{"formula": "Al for Si in plane 4 (site 4, with 4 Si as neighbours) at a contact of amorphous Ti0.50Si0.50 on Si, sample 9", "xc": "a tunnelling model on HSE06 + SOC", "log10 of the contact resistivity in Ω cm²": -9.03}
{"formula": "B for Si in plane 2 (site 1, with 1 Ti and 4 Si as neighbours) at a contact of amorphous Ti0.50Si0.50 on Si, sample 11", "xc": "a tunnelling model on r2SCAN (VASP, relaxed)", "log10 of the contact resistivity in Ω cm²": -8.90}